Simulation summary

GeSi7 (P1), neutral Ge-on-Si antisite (site 3 of 7), 32-atom cell, Ge-rich by PET-OMAD-S (machine-learned potential) → formation enthalpy 0.04 eV
tetragonal γ-lithium aluminate, neutral aluminum self-interstitial (Alᵢ), 32-atom cell, from the pure elements by DFT-PBE (remark: doubtful: it includes the strain energy of another functional's geometry) → formation enthalpy 4.65 eV
CoNi₃ (I4/mmm, No. 139), neutral nickel vacancy (VNi) (site 2 of 2), 32-atom cell, Ni-rich by MACE-MPA-0 (machine-learned potential) → formation enthalpy 1.72 eV
AlBN₂ (Pmc2₁, No. 26), neutral nitrogen vacancy (VN) (next to 2 Al and 2 B), 64-atom cell, from the pure elements by DFT-PBEsol → formation enthalpy 4.60 eV
In₂AlN₃ (P3m1, No. 156), neutral indium vacancy (VIn) (site 2 of 2), 24-atom cell, from the pure elements by LAK (remark: doubtful: it includes the strain energy of another functional's geometry) → formation enthalpy 5.55 eV
NbWS₃Te (P3m1, No. 156), neutral tungsten vacancy (VW), 24-atom cell, from the pure elements by DFT-r2SCAN (remark: doubtful: it includes the strain energy of another functional's geometry) → formation enthalpy 6.08 eV
LuPdIn (P31m, No. 157), neutral palladium vacancy (VPd) (next to 6 In and 3 Lu), 27-atom cell, from the pure elements by DFT-r2SCAN → formation enthalpy 1.45 eV
lautite (CuAsS) (Pnma), neutral S interstitial, 24-atom cell, from the pure elements by DFT-r2SCAN → formation enthalpy 1.50 eV
MgZn2Te3 (P3m1), neutral Te vacancy (next to 1 Mg and 3 Zn), 24-atom cell, from the pure elements by MACE-MPA-0+D3(BJ) (machine-learned potential) → formation enthalpy 3.42 eV
hexagonal sodium bismuthide (P6₃/mmc, No. 194), neutral bismuth vacancy (VBi), 24-atom cell, Bi-rich by PET-OMat-S+D3(BJ) (machine-learned potential) → formation enthalpy 1.47 eV
KZnLaH₆ (P3m1, No. 156), neutral hydrogen vacancy (VH) (site 2 of 2), 54-atom cell, from the pure elements by DFT-PBEsol → formation enthalpy 1.08 eV
PtSeTe (P3m1, No. 156), neutral fluorine at an interstitial site (Fᵢ), 27-atom cell, from the pure elements by vdW-DF-C09 (remark: doubtful: it includes the strain energy of another functional's geometry) → formation enthalpy -0.67 eV
SnGeSSe (Pm), neutral S-on-Se antisite (next to 2 Ge and 1 Sn), 32-atom cell, from the pure elements by DFT-r2SCAN (remark: doubtful: it includes the strain energy of another functional's geometry) → formation enthalpy -0.12 eV
Au3Cu3Sn2 (Amm2), neutral H interstitial, 32-atom cell, from the pure elements by PET-OMat-S (machine-learned potential) (remark: doubtful: it relaxed to a cell whose proportions differ from the given one's by over 8%) → formation enthalpy 0.48 eV
GaBAs₂ (R3m, No. 160), neutral gallium vacancy (VGa), 28-atom cell, from the pure elements by DFT-PBE → formation enthalpy 1.32 eV
ZnSiN2 (R3m), neutral N vacancy (next to 1 Si), 28-atom cell, from the pure elements by DFT-PBEsol → formation enthalpy 1.86 eV